DFT results

Within HSE06, Ag2NaAsSe4 [I-4] is found to have a conduction-band effective mass of 0.19 m_e.
Within HSE06, MgHf3As4 [Pm-3m] is found to have a theoretical energy band gap of 0.00 eV.
NbMoSe2Te2 [P3m1] was studied in r²SCAN+rVV10 (remark: doubtful: two programs disagree under rVV10), where its electronic density of states near the Fermi level (within about 0.2 eV) equals 0.184 states/eV per atom.
CaAg4Sb2 [R-3m] was studied in rSCAN (remark: doubtful: it includes the strain energy of another functional's geometry), where its E_f equals -0.31 eV per atom.
wurtzite BeS [P63mc] (at 1.5 GPa) was studied in PET-OMat-S (machine-learned potential), where its volume equals 14.3 A^3/atom.
zinc-blende Si0.5Ge0.5 (P = 1.5 GPa) was studied in HSE06, where its theoretical energy band gap equals 1.11 eV. As measured, Si0.5Ge0.5 (alloy, amorphous) has an optical gap of 1.45 eV (film, hydrogenated a-Si,Ge:H, about 50 at.% Ge, glow discharge, Tauc plot).
TaRu2Pt [I-4m2] was studied in r2SCAN, where its 300 K lattice-scattering resistivity in the basal plane equals 18.47 μΩ·cm, its c-axis ρ_e-ph at room temperature equals 20.93 μΩ·cm, its λ_ep equals 0.392 and its electronic mean free path ℓ at room temperature equals 7.068 nm.
Within rigid-ion Morse (force field), BaNiO2 [Cmcm] (+2.4% [001]/[010] shear strain) (remark: doubtful: it relaxed to a cell whose proportions differ from the given one's by over 8%; without LO-TO splitting) is found to have a maximum zone-center phonon frequency (no LO-TO splitting) of 620 cm^-1.